iridium (Fm-3m), interstitial C (C_i) diffusion, rate-limiting transition state for 3D diffusion, C adjacent to 3 Ir by r2SCAN meta-GGA -> vibrational quantum of C for the lower of two modes orthogonal to the reaction coordinate (rigid host) 107 meV, higher C vibrational frequency ħω normal to the jump path in a rigid host lattice 107 meV
titanium monosilicide (Pnma), interstitial C, most stable position, C coordination: 2 Si + 4 Ti by r2SCAN meta-GGA -> lowest of the three local vibrational mode energies of C (host atoms fixed) 45 meV, ħω_2 of C in the frozen host (ω_1 ≤ ω_2 ≤ ω_3) 81 meV, ħω_max of the three C modes (fixed host) 91 meV
cobalt monosilicide (P213), V_Si–C complex, C coordinated by 7 Co by r2SCAN meta-GGA -> lowest of the three local vibrational mode energies of C (host atoms fixed) 38 meV, ħω_2 of C in the frozen host (ω_1 ≤ ω_2 ≤ ω_3) 38 meV, ħω_max of the three C modes (fixed host) 55 meV
titanium trialuminide (I4/mmm), V_Ti–C complex, C coordinated by 4 Al and 1 Ti by r2SCAN meta-GGA -> lowest of the three local vibrational mode energies of C (host atoms fixed) 56 meV, ħω_2 of C in the frozen host (ω_1 ≤ ω_2 ≤ ω_3) 62 meV, ħω_max of the three C modes (fixed host) 87 meV
ruthenium monosilicide (Pm-3m), V_Si–C complex, C coordinated by 1 Si and 4 Ru by r2SCAN meta-GGA -> lowest of the three local vibrational mode energies of C (host atoms fixed) 77 meV, ħω_2 of C in the frozen host (ω_1 ≤ ω_2 ≤ ω_3) 77 meV, ħω_max of the three C modes (fixed host) 77 meV